DFT results

r2SCAN+rVV10 on r2SCAN geometries predicts that cleavage through a sheet of Pd on Rh sites in the (111) plane of Rh [Fm-3m] (4.0 Pd per nm² or 1 per 4 primitive cells of the plane, neutral cell, cut between atomic planes 2.19 Å apart) (remark: not checked against measurements; r2SCAN probably overstates the clean faces' magnetism) has a change in unrelaxed cleavage energy per Pd atom with respect to the pristine crystal of -0.47 eV, a critical stress σ_c for rigid cleavage, estimated at the r²SCAN peak-stress opening of 34.9 GPa and a relative change in cohesive strength vs. the pure crystal (estimated at the r2SCAN peak-stress separation) of -5.9 %.